Simulation summary

The Sc-O pair (Sc_Si–Oᵢ) in 4H-silicon carbide [No. 186] (4H polytype, charge +1, spin 1, on the quasi-cubic site of Si, about C1 symmetry, nucleus: C with 3 Si at 1.82 to 1.85 Å and 1 Sc at 2.08 Å, 3.58 Å from the atom with the most spin) was studied in r2SCAN on HSE06 geometries (remark: the ground state is unsure; in a test radical the isotropic part was over 25% off the all-electron value), where its A_iso(¹³C) equals 7.42 MHz and its axial component b of the carbon-13 hyperfine tensor (A∥ = a + 2b) equals 6.50 MHz.
Within PBEsol on HSE06 geometries, Na on C's site in C [Fd-3m] (charge -1, spin 1, about C2v symmetry, nucleus: C with 4 C at 1.54 to 1.56 Å, 2.56 Å from the atom with the most spin, mean of 2 alike) (remark: not a gapped ground state in this method) is found to have an A_iso(¹³C) of 2.64 MHz, an axial component b of the carbon-13 hyperfine tensor (A∥ = a + 2b) of -0.57 MHz and an atomic spin population (Voronoi partitioning) of 0.011 electrons.